Calculated properties

Ni2PtSi2 (space group P4/mbm); DFT-r2SCAN; n(Ni 3d) per atom summed over filled states 8.9; mean energy of the filled nickel 3d states measured from the Fermi level -2.93 eV; n(Pt 5d) per atom summed over filled states 9.0; mean energy of the filled platinum 5d states measured from the Fermi level -4.46 eV; n(Si 3p) per atom summed over filled states 3.0; mean energy of the filled silicon 3p states measured from the Fermi level -5.68 eV
Ba8RhP3I4 (space group R-3m, rhombohedral); r2SCAN+rVV10; n(I 5p) per atom summed over filled states 5.7; normalized first moment of the occupied I 5p projected density of states about the VBM -3.41 eV
EuYb2SbBr3 (space group P4/mmm, tetragonal); r2SCAN+rVV10; n(Br 4p) per atom summed over filled states 5.3; mean energy of the filled bromine 4p states measured from the Fermi level -5.50 eV
C19H11Cl2CuN3OS2 (space group P-1, triclinic); r2SCAN+rVV10; n(N 2p) per atom summed over filled states 3.5; normalized first moment of the occupied N 2p projected density of states about the VBM -5.20 eV; n(H 1s) per atom summed over filled states 0.7; normalized first moment of the occupied H 1s projected density of states about the VBM -6.41 eV; n(S 3p) per atom summed over filled states 3.7; normalized first moment of the occupied S 3p projected density of states about the VBM -4.33 eV
CsK2Sn2Br7 (space group Imm2, orthorhombic); r2SCAN+rVV10; n(Sn 5p) per atom summed over filled states 1.5; n(Br 4p) per atom summed over filled states 5.5; normalized first moment of the occupied Br 4p projected density of states about the VBM -2.36 eV
CsNpNbO6 (space group Imma, orthorhombic); r2SCAN+U; n(Nb 4d) per atom summed over filled states 2.4; normalized first moment of the occupied Nb 4d projected density of states about the VBM -3.55 eV; n(O 2p) per atom summed over filled states 4.7; normalized first moment of the occupied O 2p projected density of states about the VBM -2.11 eV
Fe6Ge2N (space group P4/mmm, tetragonal); DFT-r2SCAN; n(Fe 3d) per atom summed over filled states 6.7; mean energy of the filled iron 3d states measured from the Fermi level -2.96 eV; n(Ge 4s) per atom summed over filled states 1.5; mean energy of the filled germanium 4s states measured from the Fermi level -9.85 eV; n(Ge 4p) per atom summed over filled states 3.3; mean energy of the filled germanium 4p states measured from the Fermi level -4.34 eV
Ac3As2Se (space group Immm); r2SCAN+rVV10; n(Ac 6d) per atom summed over filled states 2.0; n(Ac 5f) per atom summed over filled states 0.4; mean energy of the filled actinium 5f states measured from the Fermi level -3.33 eV; n(As 4s) per atom summed over filled states 1.5; mean energy of the filled arsenic 4s states measured from the Fermi level -10.48 eV; n(As 4p) per atom summed over filled states 3.8
YSi3N5 (space group P212121); DFT-r2SCAN; n(Y 4d) per atom summed over filled states 1.2; normalized first moment of the occupied Y 4d projected density of states about the VBM -2.07 eV; n(Si 3p) per atom summed over filled states 1.1; normalized first moment of the occupied Si 3p projected density of states about the VBM -4.69 eV; n(N 2p) per atom summed over filled states 4.5; normalized first moment of the occupied N 2p projected density of states about the VBM -2.97 eV
Fe6Zn2Ga (space group C2/m, monoclinic); DFT-r2SCAN; n(Ga 4p) per atom summed over filled states 3.0; mean energy of the filled gallium 4p states measured from the Fermi level -3.81 eV
ZrNiZn11 (space group C2/m, monoclinic); DFT-r2SCAN; n(Zr 4d) per atom summed over filled states 3.8; mean energy of the filled zirconium 4d states measured from the Fermi level -1.86 eV; n(Ni 3d) per atom summed over filled states 9.1; mean energy of the filled nickel 3d states measured from the Fermi level -1.79 eV; n(Zn 3d) per atom summed over filled states 10; mean energy of the filled zinc 3d states measured from the Fermi level -7.74 eV
Pd4Cu2Ag (space group R-3m, rhombohedral); DFT-r2SCAN; n(Pd 4d) per atom summed over filled states 9.4; mean energy of the filled palladium 4d states measured from the Fermi level -2.46 eV; n(Cu 3d) per atom summed over filled states 9.8; mean energy of the filled copper 3d states measured from the Fermi level -2.03 eV; n(Ag 4d) per atom summed over filled states 9.9; mean energy of the filled silver 4d states measured from the Fermi level -4.57 eV
CeCrZrO6 (space group P42nm, tetragonal); r2SCAN+U; n(Zr 4d) per atom summed over filled states 1.7; normalized first moment of the occupied Zr 4d projected density of states about the VBM -3.35 eV; n(O 2p) per atom summed over filled states 4.8; normalized first moment of the occupied O 2p projected density of states about the VBM -2.50 eV
SrPd3AgIn (space group P-6m2); DFT-r2SCAN; n(Pd 4d) per atom summed over filled states 9.5; mean energy of the filled palladium 4d states measured from the Fermi level -2.60 eV; n(Ag 4d) per atom summed over filled states 9.8; mean energy of the filled silver 4d states measured from the Fermi level -4.89 eV; n(In 5s) per atom summed over filled states 1.3; mean energy of the filled indium 5s states measured from the Fermi level -5.91 eV
PdBe4Al (space group F-43m); DFT-r2SCAN; n(Pd 4d) per atom summed over filled states 9.1; mean energy of the filled palladium 4d states measured from the Fermi level -4.99 eV; n(Al 3p) per atom summed over filled states 1.7; mean energy of the filled aluminum 3p states measured from the Fermi level -5.43 eV
Zr3FeRh2 (space group P4/mmm, tetragonal); DFT-r2SCAN; n(Zr 4d) per atom summed over filled states 3.0; mean energy of the filled zirconium 4d states measured from the Fermi level -2.69 eV; n(Fe 3d) per atom summed over filled states 6.9; mean energy of the filled iron 3d states measured from the Fermi level -1.86 eV; n(Rh 4d) per atom summed over filled states 8.3; mean energy of the filled rhodium 4d states measured from the Fermi level -3.25 eV
NH4CuPO4·H2O (space group Pmn21, orthorhombic); r2SCAN+U+rVV10; n(P 3p) per atom summed over filled states 1.1; normalized first moment of the occupied P 3p projected density of states about the VBM -5.69 eV; n(O 2p) per atom summed over filled states 5.1; normalized first moment of the occupied O 2p projected density of states about the VBM -3.93 eV
MgRh4Ga3 (space group R-3m, rhombohedral); DFT-r2SCAN; n(Rh 4d) per atom summed over filled states 8.5; mean energy of the filled rhodium 4d states measured from the Fermi level -2.75 eV; n(Ga 4s) per atom summed over filled states 1.1; mean energy of the filled gallium 4s states measured from the Fermi level -7.71 eV; n(Ga 4p) per atom summed over filled states 2.2; mean energy of the filled gallium 4p states measured from the Fermi level -4.20 eV
HfZrFeSi2 (space group C2/m); DFT-r2SCAN; n(Si 3p) per atom summed over filled states 3.0; mean energy of the filled silicon 3p states measured from the Fermi level -3.57 eV
Gd4TiO4Se4 (space group C2/m, monoclinic); DFT-r2SCAN; n(Gd 5d) per atom summed over filled states 1.4; normalized first moment of the occupied Gd 5d projected density of states about the VBM -3.32 eV; n(Gd 4f) per atom summed over filled states 7.1; normalized first moment of the occupied Gd 4f projected density of states about the VBM -4.00 eV; n(Ti 3d) per atom summed over filled states 2.3; normalized first moment of the occupied Ti 3d projected density of states about the VBM -3.23 eV
ScMn5Al7 (space group Imm2, orthorhombic); DFT-r2SCAN; n(Sc 3d) per atom summed over filled states 1.9; mean energy of the filled scandium 3d states measured from the Fermi level -1.90 eV; n(Mn 3d) per atom summed over filled states 5.8; mean energy of the filled manganese 3d states measured from the Fermi level -2.67 eV; n(Al 3p) per atom summed over filled states 2.4; mean energy of the filled aluminum 3p states measured from the Fermi level -3.61 eV
Bi3B5O12 (space group Pnma, orthorhombic); r2SCAN+rVV10; n(Bi 6s) per atom summed over filled states 1.8; normalized first moment of the occupied Bi 6s projected density of states about the VBM -8.05 eV; n(Bi 6p) per atom summed over filled states 1.3; normalized first moment of the occupied Bi 6p projected density of states about the VBM -3.63 eV; n(B 2p) per atom summed over filled states 1.1; normalized first moment of the occupied B 2p projected density of states about the VBM -5.65 eV
Cs3Y3HfS8 (space group R-3m, rhombohedral); r2SCAN+rVV10; n(Cs 5p) per atom summed over filled states 6.0; normalized first moment of the occupied Cs 5p projected density of states about the VBM -7.91 eV; n(Y 4d) per atom summed over filled states 1.7; n(Hf 5d) per atom summed over filled states 2.5; n(S 3p) per atom summed over filled states 4.9; normalized first moment of the occupied S 3p projected density of states about the VBM -1.58 eV
NiAu6Zn3 (space group P21/m, monoclinic); DFT-r2SCAN; n(Ni 3d) per atom summed over filled states 9.0; mean energy of the filled nickel 3d states measured from the Fermi level -1.03 eV; n(Au 5d) per atom summed over filled states 9.8; mean energy of the filled gold 5d states measured from the Fermi level -4.84 eV; n(Zn 3d) per atom summed over filled states 10; mean energy of the filled zinc 3d states measured from the Fermi level -7.81 eV